Relaxed structures from a DFT study of one impact of a neutral 25 eV Ar atom on initially bare W(110), after adding 14.2 F per nm²; incident along the normal, aimed at a point 0.1 Å from the highest atom, on a line that passes 0.08 Å from F 1.6 Å above the top and 1.37 Å from W at the top

They can include metastable forms, forms that only their symmetry keeps from distorting, and reference structures, such as a clean host or a free molecule. Many lattices were held, and may come from another functional. Learned potentials proposed many of the starting structures, and made any amorphous part.

A slab after an impact (26 F and 130 W atoms), relaxed in r2SCAN with the first 26 atoms held:
156
Lattice="-2.8595 13.4799 0 -11.9147 -8.0879 0 0 0 24.6" pbc="T T F"
W -10.008 -4.718 2
W -12.391 -3.37 2
W -7.149 -3.37 2
W -9.532 -2.022 2
W -4.289 -2.022 2
W -11.915 -0.674 2
W -6.672 -0.674 2
W -1.43 -0.674 2
W -9.055 0.674 2
W -3.813 0.674 2
W -11.438 2.022 2
W -6.196 2.022 2
W -0.953 2.022 2
W -13.821 3.37 2
W -8.578 3.37 2
W -3.336 3.37 2
W -10.962 4.718 2
W -5.719 4.718 2
W -13.344 6.066 2
W -8.102 6.066 2
W -2.86 6.066 2
W -10.485 7.414 2
W -5.243 7.414 2
W -7.625 8.762 2
W -2.383 8.762 2
W -4.766 10.11 2
W -8.577 -4.041 4.145
W -13.343 -1.345 4.145
W -8.101 -1.345 4.145
W -2.858 -1.345 4.144
W -12.866 1.351 4.145
W -7.625 1.351 4.146
W -2.382 1.351 4.145
W -12.389 4.047 4.145
W -7.148 4.047 4.146
W -1.905 4.047 4.145
W -11.913 6.743 4.145
W -6.671 6.743 4.145
W -6.195 9.439 4.145
W -11.437 -5.396 4.151
W -10.961 -2.7 4.152
W -5.719 -2.7 4.151
W -10.484 -0.004 4.152
W -5.242 -0.004 4.151
W -10.008 2.692 4.153
W -4.766 2.692 4.152
W -9.531 5.388 4.152
W -4.289 5.388 4.151
W -9.055 8.084 4.152
W -3.813 8.084 4.151
W -3.335 10.78 4.151
W -2.859 13.476 4.151
W -10 -4.728 6.4
W -12.394 -3.364 6.387
W -7.153 -3.364 6.387
W -9.523 -2.032 6.401
W -4.281 -2.032 6.397
W -11.917 -0.668 6.387
W -6.677 -0.668 6.387
W -1.433 -0.667 6.385
W -9.046 0.664 6.401
W -3.804 0.664 6.398
W -11.441 2.029 6.388
W -6.201 2.029 6.388
W -0.957 2.028 6.387
W -13.811 3.36 6.399
W -8.569 3.36 6.402
W -3.327 3.36 6.399
W -10.965 4.724 6.389
W -5.723 4.724 6.387
W -13.335 6.056 6.4
W -8.093 6.055 6.401
W -2.851 6.056 6.398
W -10.489 7.42 6.387
W -5.246 7.42 6.387
W -7.616 8.751 6.398
W -2.374 8.752 6.398
W -4.769 10.116 6.385
W -11.457 -5.392 8.602
W -10.98 -2.696 8.603
W -5.739 -2.697 8.597
W -10.503 0 8.604
W -5.264 0.003 8.598
W -0.019 0 8.602
W -10.027 2.695 8.603
W -4.784 2.696 8.601
W -9.551 5.393 8.604
W -4.307 5.391 8.599
W -9.074 8.086 8.598
W -3.829 8.088 8.599
W -3.355 10.785 8.599
W -8.564 -4.076 8.677
W -13.329 -1.38 8.67
W -8.09 -1.378 8.677
W -2.847 -1.377 8.668
W -12.853 1.318 8.673
W -7.612 1.318 8.677
W -2.369 1.318 8.672
W -12.378 4.014 8.675
W -7.136 4.014 8.678
W -1.892 4.012 8.672
W -11.901 6.71 8.675
W -6.656 6.707 8.676
W -6.18 9.404 8.669
W -10.044 -4.69 10.737
W -9.57 -1.995 10.739
W -4.324 -1.983 10.716
W -9.092 0.702 10.739
W -3.849 0.705 10.734
W -13.858 3.399 10.734
W -8.617 3.4 10.739
W -3.37 3.399 10.731
W -13.379 6.098 10.733
W -8.136 6.098 10.741
W -2.892 6.092 10.73
W -7.667 8.782 10.723
W -2.412 8.795 10.727
W -7.016 -3.472 10.947
W -6.544 -0.772 10.948
W -5.103 7.308 10.949
W -4.638 10.013 10.943
W -12.267 -3.477 10.95
W -11.793 -0.778 10.951
W -1.301 -0.778 10.952
W -11.311 1.917 10.952
W -6.064 1.92 10.951
W -0.827 1.915 10.952
W -10.834 4.615 10.95
W -5.587 4.617 10.951
W -10.356 7.313 10.953
F -9.63 -6.088 12.229
F -9.177 -3.397 12.234
F -8.707 -0.699 12.234
F -3.457 -0.698 12.231
F -13.449 2.002 12.229
F -8.218 2.003 12.234
F -2.961 2.003 12.223
F -12.967 4.701 12.223
F -7.737 4.697 12.233
F -2.47 4.694 12.222
F -7.272 7.406 12.237
F -1.979 7.394 12.206
F -6.721 10.083 12.162
F -12.421 -4.89 12.535
F -11.956 -2.199 12.536
F -6.729 -2.181 12.534
F -11.476 0.504 12.537
F -6.252 0.51 12.534
F -1.005 0.501 12.536
F -11.002 3.201 12.536
F -5.763 3.204 12.535
F -10.534 5.897 12.536
F -5.304 5.902 12.536
F -10.04 8.604 12.535
F -4.8 8.589 12.532
F -4.335 11.297 12.535
